{"formula": "α-GaN", "case": "Mn on the Ga site complexed with B on the Ga site, charge +1, C1 symmetry, local vibrational mode: the 8th highest of 10, in a phonon gap", "xc": "r2SCAN", "remark": "its lab check passed, but had no case like this", "isotope shift of the harmonic wavenumber (¹⁰B in place of ¹¹B at the defect's B) [cm-1]": 3.7}